DFT results

As$_{3}$BiS$_{7}$Sn in Cm by LC-ωPBE (remark: doubtful: it includes the strain energy of another functional's geometry) → alloy formation enthalpy from the Cm parent compounds SnBi$_{4}$S$_{7}$ and SnAs$_{4}$S$_{7}$ -1013 meV/atom